DFT results

* monoclinic LaTaO4 (P21/c), (001) surface, 7.6 Å film: PBEsol surface energy per unit area 0.92 J/m2
* Be2SrN2 (I4/mcm), (100) face, d_slab = 5.6 Å: PBEsol surface energy per unit area 2.15 J/m2
* Pt2Te (P63/mmc), (10-11) surface, 12.6 Å film: PET-OMat-S (machine-learned potential) surface energy per unit area 0.89 J/m2
* Cd2Th (P6/mmm), (11-20) face, d_slab = 7.5 Å: HISS (remark: doubtful: it includes the strain energy of another functional's geometry) surface energy per unit area 1.08 J/m2